wurtzite GaN, substitutional Al on the Ga site paired with substitutional B on the Ga site, charge +1, spin 1/2, about Cs symmetry, nucleus: Ga with 4 N at 1.93 to 1.95 Å, 1.94 Å from the atom with the most spin, mean of 2 alike
functional: DD-PBE0 on HSE06 geometries
C_Q(⁶⁹Ga): 12.7 MHz
Voronoi atomic spin population ρ: -0.005 electrons